Calculated properties

Crystal	Space group	Case	Functional	Result
tetragonal ordered WGe0.2Si1.8	I4mm, No. 107	Ti on the W site (site 3 of 5), 10% Ti	r2SCAN	unit cell dimension a 3.221 Å; c-axis lattice parameter 39.39 Å; average distance from the dopant site to its 10 nearest neighbors 2.618 Å; relative variation of the volume per atom 0.292 %
trigonal TaCrN (10-10)	P31m, No. 157	8.7 Å film	PBEsol	density of electronic states g(E) within roughly 0.2 eV on either side of the Fermi level 0.732 states/eV per atom; spin polarization near the Fermi level -2.96 %; largest local magnetic moment (spin contribution) 0.873 μ_B
CrNi4	I4/m	(001) surface, 5.2 Å film	MEAM (force field)	surface energy σ 1.93 J/m2
rhombohedral YScSe2	R3m, No. 160	-	PBEsol	incompressibility 88 GPa
orthorhombic Ti6WIr5 (010)	Cmmm, No. 65	6.4 Å film	HSE06	WF 4.57 eV
trigonal InAlAsSb	P3m1, No. 156	-	SevenNet-l3i5 (machine-learned potential)	incompressibility 49 GPa
YRuZn2	I4/mmm	-	PET-OMat-S (machine-learned potential)	V/N 17.2 Å3/atom
trigonal MgCd2Zn3O6	P31m, No. 157	-	HSE12s	calculated energy gap 2.61 eV